First-principles data

When rhombohedral SrGe2P2 (R-3m) is calculated with HSE06 (remark: doubtful: it includes the strain energy of another functional's geometry), the formation enthalpy is -0.4 eV atom⁻¹. When monoclinic MoCo2NiSi5 (Cm) (+0.5% uniaxial strain along [001]) is calculated with r2SCAN, the near-Fermi-level density of states (DOS, window half-width ≈ 0.2 eV) is 0.101 states/eV per atom, the E_strained − E_unstrained is 0.260 meV per atom and the tension-positive uniaxial stress is 1.245 GPa.